Crystal, Space group, System, Theory, Remark, E_vac − E_F [eV], expt.
(110) fluorite-type nickel disilicide surface, -, 7.6 Å thick film, GGA-PBEsol, -, 4.7, NiSi2 (Fm-3m): work function 5.03 eV
NbWTe₄, "Pmn2₁, no. 31", "two-dimensional crystal, 2L", GGA-PBE, -, 4.6, -
tantalum trialuminide, -, "(100) slab, roughly 8 Å in thickness, outermost Al sites occupied by Pd", PBEsol+SOC, -, 4.6, -
(101) ZnIn₂ surface, "I4/mcm, no. 140", 4.2 Å thick film, GGA-PBEsol, -, 4.1, -
(100) YNiSi₃ surface, "Cmmm, no. 65", 7.8 Å thick film, GGA-PBEsol, -, 4.3, -
Bi₃SbTe₆, -, "Br(Te) defect (site 4 of 6) in a sheet, substitution level 1/12", GGA-PBE, -, 4.2, -
WMoB2, I-4m2, "(100) surface, 4.7 Å film", GGA-PBEsol, -, 4.5, -
(110) MoGeSi surface, "I4mm, no. 107", 11.6 Å thick film, GGA-PBEsol, -, 4.3, -
(112̄0) ZrV₂CN₂ surface, "P3m1, no. 156", 7.6 Å thick film, PW91, -, 3.1, -
(101̄0) CrFeSb₂ surface, "P3̄m1, no. 164", 10.2 Å thick film, GGA-PBEsol, -, 4.6, -
NbSTe, "R3m, no. 160", "two-dimensional crystal, 4L", PBE+D3(BJ), doubtful, 4.9, -
lutetium bismuthide, -, "(001) slab, roughly 12 Å in thickness, outermost Bi sites occupied by Sb", GGA-PBEsol, -, 4.2, -
(100) beta-tin-type indium antimonide surface, -, 17.4 Å thick film, LDA, -, 4.3, "InSb (zinc blende, F-43m): work function 4.77 eV"
(001) monoclinic nickel diphosphide surface, "C2/c, no. 15", 14.5 Å thick film, LAK, -, 5.1, -
MnCoSn, P63/mmc, "(11-20) surface, 4.3 Å film", GGA-PBEsol, -, 4.6, -
(112̄0) CrFeTe₂ surface, "P3̄m1, no. 164", 6.0 Å thick film, RPBE, -, 4.2, -
(101̄0) C14 SrMg₂ surface, -, 16.7 Å thick film, GGA-PBEsol, -, 2.8, -
(110) chromium tetraboride surface, "Immm, no. 71", 7.2 Å thick film, LDA, doubtful, 5.5, -
(100) Ni₂CuSn surface, "Ama2, no. 40", 8.5 Å thick film, r²SCAN, -, 4.7, -
MnFe2Co2, Imm2, "(010) surface, 5.2 Å film", GGA-PBEsol, doubtful, 4.8, -
(010) TiMo surface, "Cmmm, no. 65", 11.7 Å thick film, LDA, -, 4.8, -
(100) CoFe surface, "Cmmm, no. 65", 5.6 Å thick film, GGA-PBEsol, -, 4.2, -
(001) ε-FeSi-type nickel monosilicide surface, -, 8.9 Å thick film, GGA-PBEsol, -, 4.8, NiSi (Pnma): work function 4.82 eV
(110) OsRuB₄ surface, "Pmm2, no. 25", 7.3 Å thick film, GGA-PBE, -, 5.4, -